Simulation summary

DFT (PBEsol) gives an isolated sheet of platinum diselenide (PtSe2) (+1.5% biaxial strain in its plane) a lowest optical phonon at the zone centre (negative if imaginary) of 176.3 cm⁻¹. DFT (PBE) predicts that niobium dioxide (NbO2) [No. 141] has a lowest optical phonon at the zone centre (negative if imaginary) of 167.4 cm⁻¹. MACE-MPA-0 (machine-learned potential) predicts that Ga2GeSiO7 [No. 8] has a lowest optical phonon at the zone centre (negative if imaginary) of -34.38 cm⁻¹. MACE-MPA-0 (machine-learned potential) gives TiHfPb2O6 [No. 87] a lowest optical phonon at the zone centre (negative if imaginary) of -74.62 cm⁻¹. PET-OMat-S (machine-learned potential) predicts that Al6Ni2WTi3 [No. 10] has a lowest optical phonon at the zone centre (negative if imaginary) of 72.20 cm⁻¹. Tersoff (force field) gives SiGe [P63/mmc] (-2.4% uniaxial strain along [11-20]) a lowest optical phonon at the zone centre (negative if imaginary) of 76.70 cm⁻¹. DFT (PBEsol) gives ScBN2 [No. 156] a lowest optical phonon at the zone centre (negative if imaginary) of 162.6 cm⁻¹, a mean electronic relative permittivity of 7.801 and a long-wavelength refractive index (mean over directions) of 2.793. vdW-DF-C09 predicts that 1T-GeSe2 [P-3m1] (on the lattice of SnSe2) has a lowest optical phonon at the zone centre (negative if imaginary) of 111.6 cm⁻¹. DFT (PBE) gives NbZrN2 [No. 187] (+3% biaxial strain in the (0001) plane, other dimensions held) a lowest optical phonon at the zone centre (negative if imaginary) of 130.0 cm⁻¹. DFT (PBE) gives Sc2GeSiO7 [No. 8] (at 12 GPa) a lowest optical phonon at the zone centre (negative if imaginary) of 114.9 cm⁻¹, a mean electronic relative permittivity of 3.726 and a long-wavelength refractive index (mean over directions) of 1.930. PET-OMAD-S (machine-learned potential) gives WSe3 [P4/ncc] (remark: doubtful: it relaxed to a cell whose proportions differ from the given one's by over 8%) a lowest optical phonon at the zone centre (negative if imaginary) of -29.01 cm⁻¹. r2SCAN meta-GGA predicts that GaAlNAs [P3m1] (remark: doubtful: differences from other cells or methods may come from unequal k-meshes, smearings or other settings) has a lowest optical phonon at the zone centre (negative if imaginary) of 90.64 cm⁻¹. DFT (PBE) predicts that BiAgO2 [No. 15] has a lowest optical phonon at the zone centre (negative if imaginary) of 25.96 cm⁻¹. SevenNet-0 (machine-learned potential) gives Ti3SrPb2O9 [No. 38] a lowest optical phonon at the zone centre (negative if imaginary) of 44.92 cm⁻¹. GFN1-xTB (tight binding) predicts that MoWS2Se2 [No. 187] (+3% biaxial strain in the (0001) plane, other dimensions held) (remark: doubtful: it relaxed to a cell whose proportions differ from the given one's by over 8%) has a lowest optical phonon at the zone centre (negative if imaginary) of 19.84 cm⁻¹. DFT-LDA predicts that Al2GaAs3 [I-4m2] (+2% biaxial strain in the (110) plane) has a lowest optical phonon at the zone centre (negative if imaginary) of 79.24 cm⁻¹. MACE-MPA-0 (machine-learned potential) predicts that Cu2TeSe [No. 187] (-3% biaxial strain in the (0001) plane, other dimensions held) (remark: doubtful: it relaxed to a cell whose proportions differ from the given one's by over 8%) has a lowest optical phonon at the zone centre (negative if imaginary) of 90.78 cm⁻¹. DFT-LDA predicts that boron nitride (BN) [No. 42] has a lowest optical phonon at the zone centre (negative if imaginary) of 729.3 cm⁻¹. MACE-MPA-0+D3(BJ) (machine-learned potential) predicts that CuAu-ordered AgInSe2 [P-4m2] (+1.5% biaxial strain in the (110) plane) has a lowest optical phonon at the zone centre (negative if imaginary) of 23.23 cm⁻¹. DFT (PBE) predicts that glaserite-type Cr2NaK3O8 has a lowest optical phonon at the zone centre (negative if imaginary) of 28.93 cm⁻¹, a mean electronic relative permittivity of 2.725, a long-wavelength refractive index (mean over directions) of 1.651 and a birefringence (extraordinary less ordinary index) of 0.012. Experiment gives it a refractive index of 1.7278 (hexagonal, at 589 nm, in the basal plane). DFT-LDA predicts that AlGaPSb [No. 25] has a lowest optical phonon at the zone centre (negative if imaginary) of 74.44 cm⁻¹. DFT (PBEsol) gives AlB2-type hafnium diboride [No. 191] (at 12 GPa) a lowest optical phonon at the zone centre (negative if imaginary) of 477.8 cm⁻¹. MACE-MPA-0 (machine-learned potential) gives Ti2Mo2Ge3Si5 [Amm2] a lowest optical phonon at the zone centre (negative if imaginary) of 95.41 cm⁻¹. MACE-MPA-0 (machine-learned potential) gives B4 magnesia (+3% biaxial strain in the (11-20) plane, other dimensions held) a lowest optical phonon at the zone centre (negative if imaginary) of 167.0 cm⁻¹. DFT (PBEsol) predicts that YCuOS [P-6m2] has a lowest optical phonon at the zone centre (negative if imaginary) of -127.5 cm⁻¹. PET-MAD-S 1.6 (machine-learned potential) gives Mo5TaN6 [No. 12] a lowest optical phonon at the zone centre (negative if imaginary) of 102.3 cm⁻¹. SevenNet-l3i5 (machine-learned potential) predicts that Hf2PbBaO6 [No. 25] has a lowest optical phonon at the zone centre (negative if imaginary) of -59.10 cm⁻¹. DFT (PBEsol) predicts that an isolated sheet of GaInSe2 has a lowest optical phonon at the zone centre (negative if imaginary) of 44.34 cm⁻¹. DFT (PBEsol) gives potassium fluorogermanate (K2GeF6) [No. 164] (-0.5% uniaxial strain along [0001]) a lowest optical phonon at the zone centre (negative if imaginary) of 80.80 cm⁻¹, a mean electronic relative permittivity of 2.107, a long-wavelength refractive index (mean over directions) of 1.452 and a birefringence (extraordinary less ordinary index) of -0.014. Measurements on unstrained K2GeF6 (P-3m1) find a refractive index of 1.383 (at 589 nm, middle principal value). MACE-MPA-0 (machine-learned potential) gives TiZrHfO6 [No. 44] a lowest optical phonon at the zone centre (negative if imaginary) of -133.6 cm⁻¹. MACE-MPA-0 (machine-learned potential) predicts that KLaNb2O6 [P4/mmm] has a lowest optical phonon at the zone centre (negative if imaginary) of -51.55 cm⁻¹. DFT-LDA gives tetradymite-type Sb2SeTe2 (+3% uniaxial strain along [11-20], other dimensions held) a lowest optical phonon at the zone centre (negative if imaginary) of 46.70 cm⁻¹.